We ran DFT (PBEsol) on a Cr atom occupying a Ga lattice site (Cr_Ga) in indium gallium zinc oxide [R3m, No. 160] (modeled as ordered, net defect charge +1 e, N↑ − N↓ = 2) and found that its d(Cr–O) for the 3 closest O atoms is 1.80 Å, its force constant k of the Cr–O stretch (3 nearest O atoms) is 14.6 eV/Å², its Cr–O distance (4th nearest O atom) is 1.93 Å, its spring constant along the line from chromium to the 4th closest oxygen atom is 3.6 eV/Å², its Cr–O distance (5th nearest O atom) is 1.97 Å and its spring constant along the line from chromium to the 5th closest oxygen atom is 3.3 eV/Å².
When a Cr atom occupying a Mg lattice site (Cr_Mg) in magnesia [Fm-3m, No. 225] (q = +1, 3 unpaired spins) is calculated with HSE06 hybrid DFT, the d(Cr–O) for the 6 closest O atoms is 2.02 Å and the force constant k of the Cr–O stretch (6 nearest O atoms) is 3.8 eV/Å².